Computed values

PBEsol predicts that In₂Ga₃P₃Bi₂ in No. 160 (cell parameters taken from In₂Ga₃As₃Bi₂) (remark: without LO-TO splitting) has a highest zone-center phonon of 319 cm⁻¹.

PBEsol predicts that SrClBr in No. 166 (remark: without LO-TO splitting) has a highest zone-center phonon of 173 cm⁻¹.

PBEsol gives Cr3Si-type RhNb₃ (+1% [110] uniaxial strain) (remark: without LO-TO splitting) a highest zone-center phonon of 281 cm⁻¹.

SOGGA predicts that SnIn₂ZnN₄ in No. 121 (remark: without LO-TO splitting) has a highest zone-center phonon of 613 cm⁻¹.